Calculated properties

According to HSE06 hybrid DFT, an N dangling bond (backed by two Si) near the interface of nitrided SiO2 on Si(110) (0.3 Å into the amorphous SiO2 from interface 2, total charge 0, reaction: N-H + H′2 → N-H′ + HH′) (remark: one path at one site in one model; this method missed its lab check) has a forward barrier of 3.21 eV, a reverse barrier of 3.21 eV and a reaction energy (final less initial state) of 0.00 eV. According to harmonic transition-state theory on rev-vdW-DF2, the reaction Ru(dmbd)(CO)3* → Ru(dmbd)(CO)2* + CO* on Ru(10-15) precovered with 11.8 H per nm² (1.69 nm² cell, dmbd: 2,3-dimethylbutadiene) (remark: this method missed its lab check on clean surfaces' barriers; may be too fast, as any rise to the separated fragments isn't counted) has a log10 of the reaction probability per collision from the gas (300 °C, if the layer doesn't block it) of 0.0. According to r2SCAN meta-GGA, an O atom (bonded to 1 In, 1 Ga and 1 Zn; 3.02 Å from the defect) at an O vacancy (charge 0; the missing O was bonded to 2 In and 2 Zn; nearest metals In at 1.3 Å, Zn at 2.1 Å, In at 2.4 Å, Zn at 3.1 Å and Zn at 3.1 Å) in a-In–Ga–Zn–O with cation ratio In:Ga:Zn = 2:1:3 (remark: not checked against measurements; a learned potential made the glass; with the core hole its sign may differ) has an initial-state O 1s binding-energy shift (relative to its element's mean in the defect-free film) of -0.13 eV and an initial-state O 1s binding-energy shift (relative to the same atom without the defect) of 0.20 eV. At the r2SCAN on HSE06 geometries level, the (Ti_Si–H_i) defect complex in 4H-silicon carbide (4H polytype, quasi-cubic silicon site, 0 charge state, spin-1/2, approximately Cs symmetry) (remark: this charge is never the stable one) shows a net spin on all the C atoms of 0.12 electrons, a net spin on all the H atoms of 0.06 electrons, a net spin on all the Si atoms of 0.12 electrons and a net spin on all the Ti atoms of 0.70 electrons. According to transition-state theory on r2SCAN+rVV10, the reaction NH3 → NH2* + H* (dissociative adsorption) on uncovered Ge(100)-p(2×2) with buckled surface dimers (in-plane supercell area 1.28 nm²) (remark: this method missed its lab check on barriers) has a log10 of the rate of crossing the barrier in s⁻¹ (from the gas at 1 Torr, per free site, 300 °C) of 2.0, a log10 of the rate of crossing the barrier in s⁻¹ (from the gas at 1 Torr, per free site, 400 °C) of 2.0, a log10 of the rate constant of crossing the barrier in s⁻¹ (from the adsorbed state, 100 °C) of -2.4, a log10 of the rate constant of crossing the barrier in s⁻¹ (from the adsorbed state, 200 °C) of 0.6, a log10 of the rate constant of crossing the barrier in s⁻¹ (from the adsorbed state, 300 °C) of 2.6 and a log10 of the rate constant of crossing the barrier in s⁻¹ (from the adsorbed state, 400 °C) of 4.0. At the DD-r2SCAN level, the (Fe_Ga–Zn_Ga) defect complex in β-gallium oxide (C2/m, no. 12) (lowest-energy configuration for each charge state) (remark: the spin is unsure; not checked against measurements) shows a relaxation volume (charge +1, Fermi level at the valence band top) of -0.6 Å³ and a relaxation volume (charge +1, Fermi level at the conduction band bottom) of 6.6 Å³. At the RPBE level, Pd at the Σ13 (431)[-111] symmetric tilt grain boundary in fcc Cu (one solute atom per 0.98 nm²) (remark: only its sign in r2SCAN was checked against measurements) shows a Rice-Wang change in the work of separation per solute atom (negative if embrittling) (solute left where the cleavage finds it) of 0.19 eV. At the r2SCAN meta-GGA level, the (La_Hf–H_i) defect complex in monoclinic hafnium oxide (charge -2, C1 symmetry, atom: the defect's H, with 2 Hf, 4 O and 1 La as neighbours) shows a single-atom (Einstein) wavenumber (stiffest axis, with all other atoms held) of 1348 cm-1, a single-atom (Einstein) wavenumber (middle axis, with all other atoms held) of 1225 cm-1 and a single-atom (Einstein) wavenumber (softest axis, with all other atoms held) of 923 cm-1. At the LAK on r2SCAN geometries level, an H atom (of a hydroxyl; nearest O at 0.979 and 1.90 Å; its O has Zn at 1.96 Å (which has 4 O), Zn at 2.04 Å (4 O), Zn at 2.12 Å (4 O)) at interstitial H (charge +1; as a hydroxyl; nearest metals Zn at 2.4 Å, Zn at 2.4 Å, Zn at 2.6 Å, Ga at 2.7 Å and Zn at 2.7 Å) in Ga-Zn-O in the amorphous phase (Ga:Zn at. ratio 1:1) (remark: such values missed their lab check, which had only other elements; a learned potential made the glass; includes a lasting rearrangement of the glass) shows a quadrupole coupling C_Q of ²H of 0.251 MHz and a field-gradient asymmetry η of 0.06. At the r2SCAN+rVV10 level, the band of the antisymmetric deformation of CH3 bonded to Si (6 modes per cell) at the reacting site after the step O-H* + SiMe3(NMe2) → O-SiMe3* + HNMe2 on Si0.5Ge0.5(100) with every dimer's Si capped by OH and its Ge by H, the OH groups on alternate sides of the row (1.2 nm² per periodic cell) (remark: one random arrangement of the alloy; the product may have lower forms) shows a harmonic wavenumber of the band's lowest mode of 1429 cm-1 and a harmonic wavenumber of the band's highest mode of 1454 cm-1. According to r2SCAN ΔSCF on r2SCAN+rVV10 geometries, a C atom (bonded to H, O and 2 C) of intact adsorbed iPrOH on pristine hexagonal La2O3(0001) (adsorbed at an areal density of 0.83/nm²) (remark: not checked against measurements) has an initial-state part of the C 1s shift (relative to C bonded to H, O and 2 C in gaseous iPrOH) of 0.12 eV. According to rev-vdW-DF2, the reaction SiH2I2* → SiH2I* + I* on Si-terminated TaSi2(10-12) precovered with 7.9 Br per nm² (1.53 nm² cell) (remark: this method missed its lab check on clean surfaces' barriers; the surface itself rearranges; an adsorbed state may be short-lived; it may split as it lands; the layer has a lower arrangement that the search missed; the layer rearranges into a higher form than its reference, and a lower one may exist; may include a further rebuilding of the surface; only an estimate, as no saddle converged) has an activation barrier from the adsorbed reactant of 2.51 eV. According to r2SCAN on HSE06 geometries, the (Al_Si–P_Si) defect complex in sinoite (disilicon dinitride oxide) (charge -1, spin 1/2, about C1 symmetry, nucleus: N with 1 P at 1.71 Å and 2 Si at 1.73 to 1.74 Å, 1.71 Å from the atom with the most spin) (remark: this charge is never the stable one) has a quadrupole coupling eQVzz/h of ¹⁴N of -3.00 MHz and a net spin on the atom (in its Voronoi cell) of 0.030 electrons. At the r2SCAN meta-GGA level, the (Va_O–H_i) defect complex in cuprite (cuprous oxide) (charge -1, C2v symmetry, local vibrational mode: the 2nd highest of 2) shows a harmonic wavenumber of 995 cm-1, a harmonic wavenumber (72-site cell, one k-point) of 1048 cm-1 and a harmonic wavenumber (D in place of the defect's H) of 714 cm-1. At the r2SCAN ΔSCF on HSE06 geometries level, an added Al atom (bonded to 5 O at 1.72 to 1.95 Å; 0.2 Å into the amorphous SiO2 from the interface) at an O vacancy with 2 Al in place of Zr and Hf beside it (charge -2; 0.8 Å into the orthorhombic Hf0.5Zr0.5O2 from the interface) in a stack of o-Hf0.5Zr0.5O2(100)/a-SiO2 heterostructure (remark: atoms' shifts narrowly missed their lab check; one small model of the interface; the alloy is an ordered stand-in; includes a wider rearrangement of the stack; atoms move off their sites) shows a core-level Al 2p binding energy (from the valence band maximum of orthorhombic Hf0.5Zr0.5O2, calibrated to one measured line) of 71.89 eV. At the ωB97M-V/C-PCM//B3LYP-D4 level, aqueous-phase scission of the silicon–oxygen bond in Si(OH)2F-OSi(OH)3 (a molecular model for SiO2) by the F⁻ ion (1 additional explicit water molecule(s), etchant 1 mol/L, associative pathway) (remark: this method missed its lab check; with so few waters the separated reactants lie too high, so the etchant seems too reactive) shows a Gibbs energy of the reactant complex relative to the separated reactants (25 °C) of -43.3 kJ/mol, a Gibbs energy of the first transition state relative to the separated reactants (Si-F forms, 25 °C) of -25.2 kJ/mol, a Gibbs energy of the intermediate relative to the separated reactants (adduct, 25 °C) of -48.8 kJ/mol, a Gibbs energy of the second transition state relative to the separated reactants (Si-O breaks, 25 °C) of 17.7 kJ/mol and a Gibbs energy of the product complex relative to the separated reactants (25 °C) of -42.9 kJ/mol. According to r2SCAN meta-GGA, the Mg_Mo-N_i pair in molybdenum (Im-3m, no. 229) (supercell of 108 sites, pair distance 3.51 Å, 2 shared host neighbours, N with 6 neighbouring Mo) has a change in the relaxation volume on pairing of 0.0 Å³, a largest displacement of a host atom of 0.37 Å, a Bader charge of Mg of 1.51 e, a shortest Mg-Mo distance of 2.77 Å, a displacement of Mg off the lattice site of 0.01 Å and a Bader charge of N of -1.52 e. According to PBEsol on HSE06 geometries, the (Ge_Zr–O_i) defect complex in monoclinic zirconia (charge +1, spin 1/2, about C1 symmetry, nucleus: Zr with 8 O at 2.07 to 2.83 Å, 2.21 Å from the atom with the most spin) has a quadrupole coupling eQVzz/h of ⁹¹Zr of 26.7 MHz and a net spin on the atom (in its Voronoi cell) of 0.000 electrons. According to HSE06 hybrid DFT, the Ga_Si defect near the interface of Si3N4 with the polar faces of GaN (GaN(0001)/a-Si3N4, Ga face, interface 1, 1.7 Å into a-Si3N4, site coordinated by 4 N) (remark: one site in one model; the glass itself may hold the carrier; this method missed its lab check; includes rebonding) has a vertical level above valence band of GaN (charge 0 to -1) of 1.93 eV, a relaxation energy after the vertical transition (charge 0 to -1) of 1.11 eV and a mass-weighted displacement ΔQ between the charge states (0/-1) of 5.3 amu^½ Å. According to r2SCAN on HSE06 geometries, a Ta_i center in alpha-alumina (charge +2, spin 1/2, about Ci symmetry, nucleus: Al with 6 O at 1.77 to 2.22 Å, 2.33 Å from the atom with the most spin, mean of 2 alike) (remark: this charge is never the stable one; the isotropic part lacks core polarization) has an isotropic ²⁷Al hyperfine coupling a of -27.1 MHz and an axial ²⁷Al hyperfine coupling b (A∥ = a + 2b) of -0.75 MHz. According to PBEsol at r2SCAN's lattice, the (Ag_Cd–H_i) defect complex in cadmium telluride (defect charge 0, point group C3v) has a bond length H-Te (at the defect, 64-site cell, one k-point) of 1.739 Å. According to HSE06 on r2SCAN geometries, a Zn atom (bonded to 4 O; 2.62 Å from the defect) at interstitial H (charge +1; as a hydroxyl; nearest metals Zn at 2.5 Å, Zn at 2.6 Å, Zn at 2.6 Å, In at 2.6 Å and In at 2.8 Å) in amorphous In-Zn oxide (In:Zn = 1:1) (remark: such values missed their lab check; a learned potential made the glass) has a quadrupole coupling C_Q of ⁶⁷Zn of 25.5 MHz. According to r2SCAN+rVV10, a C atom (in C5HF6O2; bonded to 3 F and C; C-F 1.33 to 1.35 Å, C-C 1.54 Å) of reacted hexafluoroacetylacetone (enol) (split into C5HF6O2 (on Y) and H (on O)) on fluorinated bixbyite Y2O3(111), with 3.1 bridging F per nm² (coverage 0.52 per nm²) (remark: other products may be lower) has a height above the adsorbate-free surface's top heavy atom of 2.7 Å. According to HISS, H interstitial near the amorphous La2O3/amorphous HfO2 interface (host a-La2O3, depth from interface 1: 0.1 Å, bonded neighbors: 1 O at q = +1, 1 Hf and 2 La at q = -1, Fermi level: VBM of a-La2O3, reservoir: H2 molecules) (remark: one site in one model; not checked against measurements) has a formation energy (charge +1) of -3.49 eV and a formation energy (charge -1) of 3.69 eV. At the RPBE//r2SCAN+rVV10 level, fluorinated anatase TiO2(001) (4.7 nm⁻² terminal F) after O→F exchange of 0.8 O nm⁻², 2 F per O (1.28 nm² slab cell) (remark: a rebuilt layer, which a real surface needn't reach) shows a shift of the vacuum level from the unmodified surface (against the potential deep in the slab) of 0.07 eV. According to HSE06 on r2SCAN+rVV10 geometries, the polar Pca2₁ phase of HfO2 with 6.25 cat.% Y and 6.25 cat.% V (stress-free, one Hf28Y2V2O64 SQS, most favourable unconstrained ferroelectric reversal path identified in a cell of 32 f.u.) (remark: not checked against measurements; the saddle is unconfirmed) has a switching barrier of 6.9 meV per formula unit. According to r2SCAN+rVV10, a single Nb adatom on 1L-WS2 (remark: the adatom is metastable, as it's lower once it enters or rearranges the surface) has a distance to the nearest S atom (at its lowest site) of 2.40 Å, a height above the clean surface's outermost atom (at its lowest site) of 1.49 Å, a Bader charge (at its lowest site) of 0.98 e and a magnitude of its Hirshfeld spin moment (at its lowest site) of 2.90 μB. According to r2SCAN+rVV10//rev-vdW-DF2, the reaction Ni(CH2CHCH2)(Cp)* → Ni(cyclo[CCHCHCHCH])(CH2CHCH2)* + H* on Al/Ni-terminated NiAl(110) precovered with 12.8 Al per nm² (slab cell with a surface area of 0.94 nm²) (remark: the same calculation in rev-vdW-DF2 missed its lab check on clean surfaces' barriers; the surface itself rearranges; a lower path, on which other bonds change too, may exist; it binds differently on the clean surface) has an energy of the transition state less that on the clean surface, both relative to the gas of 0.28 eV. At the HSE06 on r2SCAN geometries level, an O atom (bonded to 2 Ga and 1 Zn; 3.71 Å from the defect) at interstitial H (charge -1; as H on metal; nearest metals Ga at 1.7 Å, Ga at 1.9 Å, Ga at 2.7 Å, Ga at 3.3 Å and Ga at 3.4 Å) in amorphous Ga-Zn oxide (Ga:Zn = 5:1) (remark: such values missed their lab check; a learned potential made the glass; usually not the lowest form at this charge) shows a quadrupole coupling C_Q of ¹⁷O of 5.91 MHz. According to r2SCAN meta-GGA, vacancy-mediated migration of Ir in tantalum hemicarbide (P-3m1, no. 164) (substituting for Ta, as a complex with a vacant Ta site) (remark: this method missed its lab check) has an activation energy of diffusion at a fixed vacancy concentration of 2.19 eV. At the r2SCAN molecular dynamics level, one impact of a neutral 25 eV Ar atom on Si(111):H (one H per top Si atom) after exchange of 5.2 H per nm² for F (projectile launched perpendicular to the surface, aimed to miss fluorine at height 1.6 Å by 1.28 Å and silicon at depth 0.1 Å by 1.25 Å, 0 K substrate, negative depths lie above the highest host atom) (remark: one trajectory, not a mean) shows a gain in potential energy (at 32.6 fs) of 2.52 eV, a gain in potential energy (at 39.9 fs) of 5.87 eV, a gain in potential energy (at 87.9 fs) of 15.56 eV, a gain in potential energy (at 227.4 fs) of 14.69 eV, a gain in potential energy (at 336.9 fs) of 15.10 eV and a gain in potential energy (at 498.9 fs) of 12.91 eV. At the RPBE on r2SCAN geometries level, Mg migration by the vacancy mechanism in RhSi (Pnma) (on Si's site, paired with a vacancy of Si, axes b < a < c) (remark: not checked against measurements; activation energies built on it missed their lab check) shows a migration barrier (along [010]) of 0.98 eV, a upper bound on the migration barrier (in all three dimensions) of 1.81 eV and a top of the highest hop in which the guest moves (above the lowest guest-vacancy pair) of 0.40 eV.